Calculated properties

[DFT-HSE06] AlN, Ti-for-Al substitution neighboring a Li-for-Al substitution, charge 0, spin 1/2, about Cs symmetry, nucleus: N with 4 Al at 1.89 to 1.91 Å, 2.88 Å from the atom with the most spin, mean of 2 alike: ¹⁴N isotropic hyperfine coupling constant = 3.59 MHz, ¹⁴N anisotropic hyperfine constant b (A∥ = a + 2b) = 2.47 MHz, ¹⁴N nuclear quadrupole coupling constant = 0.20 MHz, asymmetry parameter of the electric-field-gradient (EFG) tensor = 0.43, net spin within the atom's Voronoi cell = 0.042 electrons, local s-channel spin population (PAW-sphere projection) = 0.002 electrons
[PBEsol on HSE06 geometries] c-BN, B vacancy defect neighboring a C-for-B substitution, charge -1, spin 1/2, about Cs symmetry, nucleus: N with 3 B at 1.47 to 1.48 Å, 2.75 Å from the atom with the most spin, mean of 2 alike: ¹⁴N isotropic hyperfine coupling constant = 12.4 MHz, ¹⁴N anisotropic hyperfine constant b (A∥ = a + 2b) = 7.01 MHz, ¹⁴N nuclear quadrupole coupling constant = -2.06 MHz, net spin within the atom's Voronoi cell = 0.134 electrons